hybrid DFT (HSE06) run on Al2O3-covered Al0.25Ga0.75N(0001), O atom (bonded to 1 H at 0.98 Å and 2 Al at 1.77 to 1.81 Å; bonded to the added H; 4.9 Å into the amorphous Al2O3 from the interface at the Ga face (0001) of Al0.25Ga0.75N) at interstitial H (charge +1; 4.9 Å into the amorphous Al2O3 from the interface at the N face (000-1) of Al0.25Ga0.75N) in a stack (remark: one small model of the interface; the glass has partly ordered) finished: intrinsic-atomic-orbital (IAO) charge of O (ground state) = -0.79 e
hybrid DFT (HSE06) run on amorphous Al2O3 on β-Ga2O3(-201), O atom (bonded to 3 Al at 1.74 to 1.90 Å; 2.6 Å from the defect's centre; 4.7 Å into the amorphous Al2O3 from the other interface) at an O vacancy (charge +2; 5.4 Å into the amorphous Al2O3 from the interface) in a stack (remark: one small model of the interface; the glass has partly ordered; includes a wider rearrangement of the stack; atoms move off their sites) finished: intrinsic-atomic-orbital (IAO) charge of O (ground state) = -0.91 e
hybrid DFT (HSE06) run on Al2O3 on GaN(0001), O atom (bonded to 3 Al at 1.81 to 1.97 Å; 1.6 Å from the defect's centre; 3.4 Å into the amorphous Al2O3 from the interface at the N face (000-1) of GaN) at interstitial H (charge +1; 2.1 Å into the amorphous Al2O3 from the interface at the N face (000-1) of GaN) in a stack (remark: one small model of the interface; the glass has partly ordered; includes a wider rearrangement of the stack) finished: intrinsic-atomic-orbital (IAO) charge of O (ground state) = -0.88 e
hybrid DFT (HSE06) run on Al2O3 on As-terminated In0.5Ga0.5As(001), O atom (bonded to 3 Al at 1.75 to 1.82 Å; 3.4 Å from the defect's centre; 2.1 Å into the amorphous Al2O3 from the interface) at interstitial H (charge +1; 0.3 Å into the amorphous Al2O3 from the interface) in a stack (remark: one small model of the interface; the alloy is an ordered stand-in; includes a wider rearrangement of the stack) finished: intrinsic-atomic-orbital (IAO) charge of O (ground state) = -0.92 e
hybrid DFT (HSE06) run on non-crystalline HfO2 layer over a non-crystalline In3GaZn2O8 underlayer, added O atom (bonded to 1 O at 1.45 Å, 1 Zn at 2.12 Å and 1 Hf at 2.21 Å; 1.0 Å into the amorphous HfO2 from the interface) at interstitial O (charge 0; 1.0 Å into the amorphous HfO2 from the interface) in a stack (remark: one small model of the interface) finished: intrinsic-atomic-orbital (IAO) charge of O (ground state) = -0.55 e
hybrid DFT (HSE06) run on HfO2/SiO2 on Si0.75Ge0.25(001) strained to Si, O atom (bonded to 2 Si at 1.61 to 1.64 Å with an angle of 141°; 4.1 Å from the defect's centre; 0.8 Å into the amorphous SiO2 from the Si0.75Ge0.25/SiO2 interface at the channel's lower face) at a Si dangling bond (backed by two Ge and one Si) with added Cl (charge 0; 0.1 Å into the Si0.75Ge0.25 from the Si0.75Ge0.25/SiO2 interface at the channel's lower face) in a stack (remark: one small model of the interface; the alloy is an ordered stand-in) finished: intrinsic-atomic-orbital (IAO) charge of O (ground state) = -0.90 e
hybrid DFT (HSE06) run on Si(001) with an overlayer of Si4O5N2, O atom (bonded to 2 Si at 1.60 to 1.72 Å with an angle of 149°; 2.4 Å from the defect's centre; 0.2 Å into the Si from the interface) at interstitial H (charge -1; 0.1 Å into the amorphous Si4O5N2 from the interface) in a stack (remark: one small model of the interface) finished: intrinsic-atomic-orbital (IAO) charge of O (ground state) = -0.92 e
hybrid DFT (HSE06) run on (100)-oriented orthorhombic Hf0.5Zr0.5O2 on amorphous SiO2, O atom (bonded to 1 Si at 1.62 Å, 1 Zr at 2.17 Å and 1 Hf at 2.45 Å; 2.9 Å from the defect's centre; 0.2 Å into the amorphous SiO2 from the interface) at an O vacancy with added Cl (charge +1; 0.6 Å into the orthorhombic Hf0.5Zr0.5O2 from the interface) in a stack (remark: one small model of the interface; the alloy is an ordered stand-in) finished: intrinsic-atomic-orbital (IAO) charge of O (ground state) = -0.87 e
hybrid DFT (HSE06) run on non-crystalline HfO2 layer over a non-crystalline SiO2 underlayer, O atom (bonded to 1 Si at 1.62 Å and 1 Hf at 1.96 Å with an angle of 141°; 3.8 Å from the defect's centre; 0.7 Å into the amorphous SiO2 from the interface) at interstitial O (charge -2; 1.1 Å into the amorphous HfO2 from the interface) in a stack (remark: one small model of the interface) finished: intrinsic-atomic-orbital (IAO) charge of O (ground state) = -0.83 e
hybrid DFT (HSE06) run on non-crystalline Al2O3 layer over a non-crystalline SiO2 underlayer, O atom (bonded to 1 Si at 1.60 Å and 1 Al at 1.76 Å with an angle of 131°; 5.1 Å from the defect's centre; 0.5 Å into the amorphous Al2O3 from the interface) at an O vacancy (charge 0; 2.6 Å into the amorphous Al2O3 from the interface) in a stack (remark: one small model of the interface) finished: intrinsic-atomic-orbital (IAO) charge of O (ground state) = -0.93 e
hybrid DFT (HSE06) run on HfO2-on-SiO2 dielectric stack on the (110) surface of silicon, O atom (bonded to 1 Si at 1.64 Å and 2 Hf at 2.14 to 2.20 Å; 2.4 Å from the defect's centre; 0.6 Å into the amorphous SiO2 from the SiO2/HfO2 interface nearest the channel's upper face) at an O vacancy (charge 0; 1.5 Å into the amorphous HfO2 from the SiO2/HfO2 interface nearest the channel's upper face) in a stack (remark: one small model of the interface) finished: intrinsic-atomic-orbital (IAO) charge of O (ground state) = -0.84 e